Calculated properties

compound & symmetry & system & lab value & functional & remark & result \\
\hline
YSc3InN5 & Cm & - & - & PET-OMAD-S+D3(BJ) (machine-learned potential) & without LO-TO splitting & top zone-centre optical mode 617 cm⁻¹ \\
B20 CoSi & - & -4.5% biaxial strain parallel to (001), zero out-of-plane strain & - & DFT-PBEsol & - & energy difference ΔE with respect to the unstrained lattice 88.51 meV per atom; mean in-plane stress σ$_{∥}$ (positive = tensile) -33.47 GPa \\
CrTe2 & Pa-3 & - & - & DFT (LDA) & doubtful: it includes the strain energy of another functional's geometry & E$_{form}$ -0.07 eV/atom \\
BaAg$_{2}$Pb & R$\bar{3}$m, rhombohedral & - & - & PET-OMat-S (machine-learned potential) & - & elastic stiffness coefficient c$_{44}$ 10.62 GPa; Poisson's ratio (Voigt–Reuss–Hill average) 0.321; speed of sound (longitudinal, polycrystalline) 2.501 km/s; transverse elastic wave velocity in the polycrystal 1.285 km/s; Debye temperature (elastic) 136.8 K \\
NbTiSi2 & Cmmm & - & - & DFT-r2SCAN & doubtful & density of electronic states g(E) within roughly 0.2 eV on either side of the Fermi level 0.457 states/eV per atom \\
LaTiAl2O6 & I-42m & - & - & DFT-r2SCAN & - & total magnetic moment per atom 0.10 μ_B/atom \\
ZrTi2Cd2Sn2 & Fmmm & - & - & PET-MAD-S 1.6 (machine-learned potential) & without LO-TO splitting & top zone-centre optical mode 271 cm⁻¹ \\
CdZnSn4O10 & Amm2 & -1% biaxial strain in the (010) plane & - & DFT-PBEsol & - & energy difference ΔE with respect to the unstrained lattice 2.279 meV per atom; mean in-plane stress σ$_{∥}$ (positive = tensile) -2.396 GPa \\
LiScF$_{4}$ & R$\bar{3}$m, rhombohedral & - & - & SevenNet-0 (machine-learned potential) & - & volume per atom 11.5 Å³/atom \\
MoGeSi & I4mm, tetragonal & - & - & WC & - & computed band gap E$_{g}$ 0.00 eV \\
ordered LiTa$_{0.5}$Nb$_{0.5}$O$_{3}$ & R3, rhombohedral & - & - & DFT-HSE06 & - & computed band gap E$_{g}$ 5.00 eV \\
Sc$_{3}$Ni$_{5}$B$_{2}$ & P4/mbm, tetragonal & - & - & DFT-PBE & - & length of lattice vector a 8.838 Å; lattice constant c 3.188 Å \\
MnFe$_{2}$Pt$_{2}$Co$_{7}$ & Pmm2, orthorhombic & - & - & PET-OMat-S (machine-learned potential) & - & volume per atom 12.0 Å³/atom \\
InSc2AlO6 & R3 & +0.5% biaxial strain in the (0001) plane & - & PET-OMAD-S (machine-learned potential) & - & energy difference ΔE with respect to the unstrained lattice 0.639 meV per atom; mean in-plane stress σ$_{∥}$ (positive = tensile) 1.868 GPa \\
MgCdZn2O4 & P3m1 & - & - & HSE06@PBE & - & computed band gap E$_{g}$ 1.37 eV \\
CdBe$_{3}$SSe$_{3}$ & R3m, rhombohedral & - & - & PET-OMAD-S+D3(BJ) (machine-learned potential) & - & volume per atom 18.2 Å³/atom \\
ScInYGaN4 & P2/m & -1.6% uniaxial strain along [100] & - & PET-MAD-S 1.6 (machine-learned potential) & - & volume per atom 12.1 Å³/atom \\
Au$_{3}$Pd & Pm$\bar{3}$m, cubic & with the lattice vectors of Au$_{3}$Cu & - & PET-OMAD-S (machine-learned potential) & - & speed of sound (longitudinal, polycrystalline) 3.800 km/s; transverse elastic wave velocity in the polycrystal 1.515 km/s; Debye temperature (elastic) 204.4 K \\
BN & Fmm2, orthorhombic & under biaxial strain of +1.5% in the (010) plane & unstrained BN (hexagonal, P63/mmc): band gap 5.8 eV (298 K) & HSE06@PBE & - & computed band gap E$_{g}$ 4.57 eV \\
Cs2HgBiF6 & Fm-3m & at 4 GPa & - & DFT-PBEsol & - & volume per atom 20.1 Å³/atom \\
Nb3W3Zn4 & Amm2 & -3.6% biaxial strain in the (010) plane & - & DFT-PBE & - & density of electronic states g(E) within roughly 0.2 eV on either side of the Fermi level 0.425 states/eV per atom; energy difference ΔE with respect to the unstrained lattice 50.12 meV per atom; mean in-plane stress σ$_{∥}$ (positive = tensile) -14.41 GPa \\
MnFe$_{2}$Co & C2/m, monoclinic & - & - & DFT-PBE & - & volume per atom 11.4 Å³/atom \\
CrMoN$_{2}$ & P6$_{3}$/mmc, hexagonal & P$\bar{3}$m1 ordering, 25% unlike pairs & - & DFT-PBE & doubtful & density of electronic states g(E) within roughly 0.4 eV on either side of the Fermi level 0.635 states/eV per atom; ΔE relative to the P3m1 ordered structure (12% unlike pairs) 15.20 meV per atom \\
CSi$_{3}$ & P$\bar{4}$m2, tetragonal & - & - & DFT (LDA) & - & volume per atom 14.5 Å³/atom \\